Computed values

At the r²SCAN ΔSCF level, the complex formed by a substitutional Ga dopant and a substitutional S dopant in diamond cubic silicon (space group Fd$\bar{3}$m, cubic) (charge +1, atom: S with 3 Si at 2.36 Å and 1 Ga at 2.64 Å, part of the defect) (remark: such values missed their lab check, which had only other elements; one k-point can split like atoms by about 0.3 eV) shows an initial-state part of the S 2p shift (relative to S on Si's site at charge 0) of 0.64 eV.